Simulation summary

According to PBEsol on HSE06 geometries, a substitutional Li impurity at the Ga site (Li_Ga) in alpha-GaN (charge -1, spin 1/2, about C3v symmetry, nucleus: Ga with 4 N at 1.95 to 1.96 Å, 2.97 Å from the atom with the most spin) (remark: the isotropic part lacks core polarization) has an isotropic hf interaction constant a of ⁶⁹Ga of -8.46 MHz and an anisotropic part (A∥ − a_iso)/2 of the ⁶⁹Ga hyperfine interaction of 0.35 MHz.